Calculated properties

Within r2SCAN, BaGeWO6 (P-31c) is found to have a W 5d orbital occupancy per atom of 3.0, a VBM-referenced center of mass of the occupied W 5d partial DOS of -3.91 eV, an O 2p orbital occupancy per atom of 5.0 and a VBM-referenced center of mass of the occupied O 2p partial DOS of -2.07 eV.

Within r2SCAN, Ni6Pd5Pt (Immm) is found to have a Ni 3d orbital occupancy per atom of 8.7, a band center ε_3d − EF of occupied Ni states of -2.00 eV, a Pd 4d orbital occupancy per atom of 9.3, a band center ε_4d − EF of occupied Pd states of -3.31 eV, a Pt 5d orbital occupancy per atom of 9.0 and a band center ε_5d − EF of occupied Pt states of -3.67 eV.

Pd2CuZn5 (I4/mmm) was studied in r2SCAN, where its Pd 4d orbital occupancy per atom equals 9.6, its band center ε_4d − EF of occupied Pd states equals -3.34 eV, its Cu 3d orbital occupancy per atom equals 9.8, its band center ε_3d − EF of occupied Cu states equals -3.34 eV, its Zn 3d orbital occupancy per atom equals 10 and its band center ε_3d − EF of occupied Zn states equals -7.72 eV.

SrGaGeH (P3m1) was studied in r2SCAN, where its Ga 4s orbital occupancy per atom equals 1.1, its VBM-referenced center of mass of the occupied Ga 4s partial DOS equals -7.34 eV, its Ga 4p orbital occupancy per atom equals 2.2, its VBM-referenced center of mass of the occupied Ga 4p partial DOS equals -3.85 eV, its Ge 4s orbital occupancy per atom equals 1.3 and its VBM-referenced center of mass of the occupied Ge 4s partial DOS equals -8.37 eV.